DFT results

1. Cd3HgSe4 (Pmn2_1): r2SCAN meta-GGA volume per atom 29.0 Å³/atom
2. Ta2Cr2MoFe (C2/m): r2SCAN meta-GGA (remark: doubtful) volume per atom 14.5 Å³/atom
3. HfPt5Pb2 (I4/mmm): PET-OMat-S (machine-learned potential) volume per atom 18.6 Å³/atom
4. InGaAl8As8Sb2 (C2): PET-OMAD-S (machine-learned potential) volume per atom 24.5 Å³/atom
5. Mg2AuAg (Fm-3m): r2SCAN meta-GGA volume per atom 17.6 Å³/atom
6. Ti2Pt2CoCu3 (Pm): r2SCAN meta-GGA volume per atom 13.3 Å³/atom
7. BaPb3Se3S (I4/mmm): HSE06 hybrid DFT volume per atom 30.5 Å³/atom
8. Zr2Mo2C3 (R3m): r2SCAN meta-GGA volume per atom 12.9 Å³/atom